Simulation summary

Calculations on GeSe$_{2}$Sr in C2/c with r2SCAN+rVV10 yield an energy above the convex hull of 87 meV per atom, a cohesive energy of the solid of 4.10 eV atom⁻¹ and a density of 4.68 g/cm^3. Calculations on FeRh2Pt in P4/mmm with DFT (r2SCAN) yield a real part of the dielectric function at 633 nm of -15 and an ε$_{2}$ at 633 nm of 44. Calculations on La2Pd3Zn4Sn in P-4m2 with DFT (r2SCAN) yield a width of the hyperbolic frequency range of 0.00 eV and a ⟨ε$_{2}$^inter⟩ (800–2500 nm) of 39. With DFT (r2SCAN), we obtain for intermetallic W$_{2}$Fe$_{3}$Co in P6$_{3}$/mmc an absorptive part of the interband relative permittivity at 0.5 eV of 98, an absorptive part of the interband relative permittivity at 0.75 eV of 68, an absorptive part of the interband relative permittivity at 1 eV of 45, an absorptive part of the interband relative permittivity at 1.25 eV of 39, an absorptive part of the interband relative permittivity at 1.5 eV of 36 and an absorptive part of the interband relative permittivity at 2 eV of 33. Calculations on LaAlV2O8 in P-3m1 with DFT (r2SCAN) yield an effective mass of holes in the a–b plane of 1.4 m_e. With r2SCAN+rVV10, we obtain for TaMoS4 in Pm a shear modulus of 38.0 GPa, a Young's modulus of 92.9 GPa, a Poisson ratio of 0.22, a density of 5.99 g/cm^3, a bulk modulus B of 40.7 GPa and an A^U of 5.6. With DFT (r2SCAN), we obtain for the vanadium manganese ruthenium germanide VMnRuGe in F$\bar{4}$3m a volume per atom of 12.5 Å3/atom. With r2SCAN+rVV10, we obtain for CsKS$_{2}$SiTe in C2/m a volume per atom of 33.1 Å3/atom. Calculations on intermetallic Pd$_{6}$AuZn$_{5}$ in Immm with DFT (r2SCAN) yield a free-carrier plasma energy without interband screening of 6.24 eV, a lowest unscreened intraband plasma energy over electric-field directions of 5.31 eV, a −Re(ε)/Im(ε) at a wavelength of 633 nm of 0.47, an α$_{s}$ (opaque sample) of 34 %, a visible light transmittance of a 10 nm film of 33 % and a width of the hyperbolic frequency range of 0.00 eV. With DFT (r2SCAN), we obtain for intermetallic Ca$_{2}$Cu$_{2}$Sn in C2/c an EFG V$_{zz}$ (Ca) of 1.45 ×10²¹ V/m², a Ca-site field-gradient asymmetry parameter of 0.64, a magnitude of the Ca quadrupole coupling constant of 1.43 MHz, a highest zero-field quadrupole resonance frequency of the Ca nuclei of 0.293 MHz, an EFG V$_{zz}$ (Cu) of 7.65 ×10²¹ V/m² and a Cu-site field-gradient asymmetry parameter of 0.05. With DFT (r2SCAN), we obtain for Ba3Sr2Pd in Immm a barium 5p occupation number per atom of 6.0, an occupied Ba 5p band center relative to the Fermi level of -14.44 eV, a palladium 4d occupation number per atom of 9.7 and an occupied Pd 4d band center relative to the Fermi level of -3.03 eV. With DFT (r2SCAN), we obtain for intermetallic Mg$_{2}$RhIn$_{3}$ in P6$_{3}$/mmc a rhodium 4d occupation number per atom of 8.6, an occupied Rh 4d band center relative to the Fermi level of -2.14 eV, an indium 5s occupation number per atom of 1.1, an occupied In 5s band center relative to the Fermi level of -6.08 eV, an indium 5p occupation number per atom of 2.6 and an occupied In 5p band center relative to the Fermi level of -3.42 eV. With DFT (r2SCAN), we obtain for intermetallic V$_{2}$Al$_{5}$ in P4/mbm an incompressibility of 104 GPa. With r2SCAN+rVV10, we obtain for the strontium gold vanadium telluride SrAuVTe$_{3}$ in P2$_{1}$/m a size of the spin moment per vanadium atom with spin-orbit interaction included of 2.31 μ_B and a net spin moment with SOC of 2.16 μB per formula unit. With DFT (r2SCAN), we obtain for As$_{2}$Ca$_{3}$InN in Immm an elastic tensor component C$_{44}$ of 28.7 GPa, an elastic tensor component C$_{55}$ of 33.5 GPa and an elastic tensor component C$_{66}$ of 50.8 GPa. Calculations on intermetallic Sc$_{2}$CoCu in P4/mmm with DFT (r2SCAN) yield a lightness (L*) of 72, a CIELAB a* of -3, a b* (CIELAB color) of 3 and a chroma C* of 4. Calculations on intermetallic MnCuAuGa in F$\bar{4}$3m with DFT (r2SCAN) yield an absorptive part of the interband relative permittivity at 0.5 eV of 37, an absorptive part of the interband relative permittivity at 0.75 eV of 17, an absorptive part of the interband relative permittivity at 1 eV of 12, an absorptive part of the interband relative permittivity at 1.25 eV of 12, an absorptive part of the interband relative permittivity at 1.5 eV of 25 and an absorptive part of the interband relative permittivity at 2 eV of 9.4. With DFT (r2SCAN), we obtain for La2YInO6 in P21/c an incompressibility of 151 GPa. Calculations on LaYNi2P2 in P-3m1 with hybrid DFT (HSE06) yield a calculated energy band gap of 0.00 eV. With DFT (r2SCAN), we obtain for the silver gold germanide Ag$_{2}$Au$_{8}$Ge in P4/mmm a ρλ along the worst axis of 11.3 ×10⁻¹⁶ Ω m². With DFT (r2SCAN), we obtain for CaCl$_{2}$EuH$_{2}$ in P4mm a magnetic moment of 1.17 Bohr magnetons per atom. Calculations on intermetallic Mg$_{2}$Ag$_{9}$Zn in P4/mmm with DFT (r2SCAN) yield an absorptive part of the interband relative permittivity at 0.5 eV of 36, an absorptive part of the interband relative permittivity at 0.75 eV of 9.9, an absorptive part of the interband relative permittivity at 1 eV of 4.4, an absorptive part of the interband relative permittivity at 1.25 eV of 2.4, an absorptive part of the interband relative permittivity at 1.5 eV of 1.5 and an absorptive part of the interband relative permittivity at 2 eV of 0.86. Calculations on the sodium lanthanum yttrium telluride Na$_{4}$LaY$_{3}$Te$_{8}$ in R$\bar{3}$m with r2SCAN+rVV10 yield a lanthanum 5d occupation number per atom of 1.9, a lanthanum 4f occupation number per atom of 0.2, a mean energy of the filled lanthanum 4f states measured from the valence band edge of -0.98 eV, an yttrium 4d occupation number per atom of 1.8, a tellurium 5s occupation number per atom of 1.7 and a mean energy of the filled tellurium 5s states measured from the valence band edge of -10.11 eV. With DFT (r2SCAN), we obtain for Hf4ZrGa in C2/m an unscreened plasma frequency of 3.09 eV, a root-mean-square Fermi velocity of 3.04 ×10⁵ m/s, a ρλ of 16.9 ×10⁻¹⁶ Ω m², a smallest principal plasma frequency of 2.81 eV, a maximum plasma frequency of 3.56 eV and a product of bulk resistivity and mean free path (ρ$_{0λ}$) along the optimal axis of 12.9 ×10⁻¹⁶ Ω m². With DFT (r2SCAN), we obtain for intermetallic Ta$_{3}$NbZn$_{8}$ in P3m1 a real part of the dielectric function at 633 nm of -4.5 and an ε$_{2}$ at 633 nm of 20. Calculations on the lanthanum magnesium antimonide La$_{6}$Mg$_{5}$Sb in Cmmm with DFT (r2SCAN) yield an elastic tensor component C$_{44}$ of 33.8 GPa, an elastic tensor component C$_{55}$ of 36.0 GPa and an elastic tensor component C$_{66}$ of 9.9 GPa. With DFT (r2SCAN), we obtain for the lithium copper uranium sulfide LiCuUS$_{3}$ in Cmcm a heat of formation of -1.36 eV atom⁻¹. Calculations on C$_{16}$H$_{12}$Cl$_{2}$OS in P2$_{1}$ with r2SCAN+rVV10 shifted to the HSE06 gap yield a calculated E$_{onset}$ − E$_{g}$ of 0.13 eV, a lowest photon energy with direct absorption coefficient α$_{dir}$ ≥ 10 μm⁻¹ of 2.29 eV, a linear absorption coefficient (direct transitions, 589 nm) of 0.00 per μm and a theoretical maximum power conversion efficiency of a 0.5 μm thick solar cell from direct absorption of 13.5 %. With DFT (r2SCAN), we obtain for the cesium rubidium zinc fluoride Cs$_{2}$RbZnF$_{6}$ in Fm$\bar{3}$m a saturation magnetisation μ_0M_s of 0.061 T and a spin polarization at the Fermi level of -100 %. With DFT (r2SCAN), we obtain for Ti3Ru2 in P4/mmm an electronic DOS at the Fermi energy of 0.63 per eV per atom. With r2SCAN+U, we obtain for HoMnO$_{6}$Te in C2/c an electron effective mass along b of 6.8 m_e and a conduction-band effective mass at 20° from [101] of 23 m_e. Calculations on the potassium hafnium selenide K$_{4}$HfSe$_{4}$ in P4$_{2}$/nmc with hybrid DFT (HSE06) yield a calculated smallest direct band-gap energy E$_{g}$,dir of 3.69 eV, a calculated energy gap including spin-orbit interaction of 3.66 eV and a calculated direct gap E$_{g}$,dir with spin-orbit coupling included of 3.66 eV.